r²SCAN+rVV10 gives Fddd Ag2SeO4(011) on Pnma SrZrO3(001) an interface separation energy of 1.32 J/m2, a smallest cross-interface atomic separation of 2.15 Å and an interface dipole barrier of -0.376 eV.
r²SCAN+rVV10 predicts that Cu(001) on top of β-YF3-structured YF3(010) (remark: this method failed a lab check: a work of adhesion's change between two substrates) has a work of interfacial separation per unit area of 0.440 J/m2, a work of adhesion W_ad (at most 2γ_metal) of 0.441 J/m2 and a wetting angle of 141 degrees.
r²SCAN+rVV10 with HSE06 band edges predicts that a bcc Mo(111)/Ruddlesden-Popper Ca3Ti2O7(100) Schottky contact (remark: this method failed a lab check: a barrier's change between two metals on one substrate) has a Schottky barrier height for electrons of 0.271 eV and a Schottky barrier height for holes of 3.76 eV.
r²SCAN+rVV10 gives fluorite CaF2(110) with a cubic ZnS(110) overlayer, lattice match 2 an interface separation energy of 0.390 J/m2, a smallest cross-interface atomic separation of 1.95 Å and an interface dipole barrier of 2.20 eV.
DD-RSH-CAM gives Ca1 O4 Sc2 (Pnma) a calculated band gap E_g of 6.65 eV.
r²SCAN+rVV10 predicts that cubic ZnGa2O4(110) with a tetragonal InGaP2(112) [zincblende (110)] overlayer has an interface separation energy of 1.34 J/m2, a smallest cross-interface atomic separation of 1.98 Å and an interface dipole barrier of -0.0878 eV.
r²SCAN predicts that Ca0.8Hf0.2O1.2 in contact with GaN (remark: a learned potential made the glass) has a density ρ of the insulating film of 4.11 g/cc and an electronic dielectric constant of the gate insulator of 3.28.
HSE06 with r²SCAN's spin-orbit shift predicts that monolayer Ca(OH)2 stacked on monolayer WTe2 has a calculated E_g(WTe2) of 1.14 eV and a calculated E_g(Ca(OH)2) of 5.13 eV.
r²SCAN+rVV10 gives fcc Pt(100) with a monoclinic Pd7Se2(001) overlayer an interface separation energy of 3.20 J/m2, a smallest cross-interface atomic separation of 2.47 Å and a CPD of -1.12 eV.
r²SCAN gives Ta3Ba on amorphous HfO2 (remark: a learned potential made the glass) a work function of the metal surface exposed by separating the interface of 2.49 eV and an unrelaxed W_ad of 2.32 J/m2.
r²SCAN gives pyrochlore Y2Ti2O7 a modulus of rigidity of 111 GPa and a Young's modulus of 281 GPa.
r²SCAN+rVV10 predicts that cubic CdTe(110) with an orthorhombic Hf3AlN(010) overlayer has a smallest cross-interface atomic separation of 2.80 Å and an interface dipole barrier of -0.113 eV.
r²SCAN+rVV10 with HSE06 band edges predicts that orthorhombic Sr2SnS4(010) on a X1-La2SiO5(10-1) substrate has a valence band offset E_v(Sr2SnS4) − E_v(La2SiO5) of 1.35 eV and a conduction band offset E_c(Sr2SnS4) − E_c(La2SiO5) of -1.31 eV.
r²SCAN+rVV10 predicts that orthorhombic BaCeO3(001) with a zinc-blende AlSb(110) overlayer has an interface separation energy of 1.76 J/m2, a smallest cross-interface atomic separation of 1.76 Å and an interface dipole barrier of 1.98 eV.
r²SCAN+rVV10 gives hexagonal WC(10-10) with a Cu3Au-type PaIr3(100) overlayer an interface separation energy of 5.89 J/m2, a smallest cross-interface atomic separation of 2.14 Å and a CPD of -0.324 eV.
r²SCAN+rVV10 gives tetragonal LaOF(101) with a tetragonal TiGa3(101) overlayer (remark: this method failed a lab check: work of separation) an interface separation energy of 1.27 J/m2.